Compound & Space group & Case & Method & E$_{vac}$ − E$_{F}$ [eV] \\
\hline
Bi$_{4}$As$_{3}$S(100) & Pm & As termination above S & r²SCAN+rVV10 & 5.14 \\
Ca$_{3}$Cu$_{2}$Al$_{7}$ intermetallic & R-3m & (10-11) surface, half a layer of Ca termination above Al, Ca and Cu & r2SCAN meta-GGA & 3.04 \\